We ran G0W0+BSE on GaIn2F5 (I4mm, No. 107) (+2% [110] uniaxial strain, lateral dimensions fixed) and found that its refractive index at λ = 589 nm from the Bethe–Salpeter equation is 1.874.
When AgLi (Fd-3m, No. 227) is calculated with TM (remark: doubtful: it includes the strain energy of another functional's geometry), the formation energy from the elements is -0.07 eV atom⁻¹.